Calculated properties

Q: What does DD-RSH-CAM give for selenium-site tellurium (Te_Se) in cadmoselite (CdSe) (remark: a charge may not be stable; a further charge may be stable)?
A: The maximum stable charge state is 2 e and the lowest charge state that is stable is 0.00 e.

Q: What does r2SCAN with HSE06 band edges give for zinc-site bismuth (Bi_Zn) in orthorhombic ordered Mg0.5Zn0.5O in Pmc2_1 (ordered phase of the alloy) (remark: a further charge may be stable; a charge may not be stable)?
A: The maximum stable charge state is 3 e.